[HSE06 hybrid DFT] B20 TcSi: density of states within about 0.4 eV of the Fermi energy = 0.502 states/eV per atom
[HSE06+D3(BJ)] SeS in #19: calculated largest eigenvalue gap in the neighborhood of the Fermi level = 2.073 eV, calculated E_LUMO − E_HOMO = 2.073 eV
[r²SCAN+rVV10] FeNi4Zn3 in #123, Ni-site Ag (next to 4 Fe, 4 Ni and 4 Zn), x_Ag = 12.5%: density of states within about 0.4 eV of the Fermi energy = 0.471 states/eV per atom, spin polarisation in the vicinity of the Fermi level = -33.32 %, total spin moment ms of the cell = 7.287 Bohr magnetons, largest on-site spin moment = 3.105 Bohr magnetons
[DFT (PBEsol)] BaMgAuZn in #160, (11-20) slab, thickness t = 9.4 Å: surface energy per unit area = 0.72 J/m²
[HSE06 hybrid DFT] Pt4Pd3 in #71, (100) slab, thickness t = 6.9 Å: calculated energy band gap = 0.00 eV
[DFT-LDA] RbAgC2 in #123, C-site As, substitution level 1/16: total spin moment ms of the cell = 1 Bohr magnetons, largest on-site spin moment = 0.179 Bohr magnetons
[HSE03] Sc4PdNi2Cu in #166: density of states within about 0.4 eV of the Fermi energy = 0.544 states/eV per atom
[r2SCAN meta-GGA] NbIrCuAl in #216, (110) slab, thickness t = 6.5 Å: electron work function = 4.57 eV
[PET-OMAD-S (machine-learned potential)] Nb2Te3 in #12: volume per atom = 23.8 Å³/atom
[r2SCAN meta-GGA] Y2Ni2Ga in #71, (010) slab, thickness t = 10.6 Å: mean nearest-neighbor separation = 2.564 Å, film thickness t from the outermost nuclear positions = 9.825 Å, shortest interatomic distance d_min = 2.216 Å
[PBEsol+DMFT] K6MnTe4 in #186: largest long-lived d-shell local moment in the paramagnetic state = 4.816 Bohr magnetons, largest instantaneous d-shell moment m_inst = 4.835 Bohr magnetons
[HSE06 hybrid DFT] ZrIr in Cmcm: calculated energy band gap = 0.00 eV
[r2SCAN meta-GGA] Na2TlPS4 in #121 (remark: doubtful): harmonic mean of the directional hole effective masses = 0.780 m_0
[r2SCAN meta-GGA] Ba2IrO4 in #123, O-site N, substitution level 1/16 (remark: not the ground state): total spin moment ms of the cell = 9 Bohr magnetons, largest on-site spin moment = 1.346 Bohr magnetons
[HSE06 hybrid DFT] K2MgH3F in #71: lattice constant a = 4.010 Å, unit cell dimension b = 4.061 Å, c lattice constant = 13.51 Å, ρ = 1.880 g cm⁻³, mean nearest-neighbor separation = 2.232 Å, shortest interatomic distance d_min = 2.004 Å
[MACE-MPA-0 (machine-learned potential)] Mn2Se3 in R-3: Hill shear modulus = 23.67 GPa, Young's modulus (Voigt–Reuss–Hill average) = 57.59 GPa, single-crystal elastic constant C11 = 73.75 GPa, single-crystal elastic constant C12 = 20.87 GPa, single-crystal elastic constant C13 = 17.12 GPa, single-crystal elastic constant C33 = 52.09 GPa
[PET-OMat-S (machine-learned potential)] SrPdGa2Si in #5: volume per atom = 20.0 Å³/atom
[DFT (PBEsol)] Sc4RuCu2Ga in #166: density of states within about 0.4 eV of the Fermi energy = 0.607 states/eV per atom
[r2SCAN meta-GGA] SrPtAuAl5 in #44: density of states within about 0.2 eV of the Fermi energy = 0.241 states/eV per atom
[HSE06 hybrid DFT] Pt4GaSn in #123: density of states within about 0.4 eV of the Fermi energy = 0.280 states/eV per atom
[DFT (PBEsol)] Pd2CoCuO4 in #10 (remark: doubtful): mixing enthalpy with respect to R-3m PdCoO2 and R-3m PdCuO2 = 0.174 meV/atom
[AM05] Co2PtNi4 in #44: magnetic moment = 0.90 μ_B/atom
[r2SCAN meta-GGA] MnSnSe4, neutral Se vacancy (next to 1 Mn and 2 Sn) in a sheet, 36-atom cell: density of states within about 0.4 eV of the Fermi energy = 0.244 states/eV per atom, spin polarisation in the vicinity of the Fermi level = 45.07 %, largest on-site spin moment = 3.868 Bohr magnetons
[DFT (PBEsol)] Co2AlSi, (110) film, about 8 Å thick (on the ordered crystal's own axes), with In for the outermost Al: mean nearest-neighbor separation = 2.353 Å, thickness between the outermost atoms = 6.698 Å, distance from a substituted site to the nearest host atom in the film = 2.624 Å